Simulation summary

We ran HSE06 hybrid DFT on Sr₃W₅N₁₂ (strontium tungsten nitride) (Ia3̄d, No. 230) and found that its calculated bandgap energy is 1.7 eV.
When Y5In (Cm) is calculated with r2SCAN meta-GGA, the shortest Y–In distance is 3.24 Å and the Y–Y nearest-neighbor distance is 3.36 Å.
We ran r2SCAN meta-GGA on the La-Rh-Cu compound LaRhCu₂ (Pmmn, No. 59) and found that its average QTAIM atomic volume of La is 21.2 Å^3, its average QTAIM atomic volume of Rh is 20.8 Å^3 and its average QTAIM atomic volume of Cu is 14.7 Å^3.
We ran r2SCAN meta-GGA on Zr₃ZnAl₃Ge₂ (zirconium zinc aluminum germanide) (P6̄2m, No. 189) and found that its C11 is 192 GPa, its C12 is 99.1 GPa, its C13 is 82.8 GPa, its C33 is 197 GPa and its C44 is 86.5 GPa.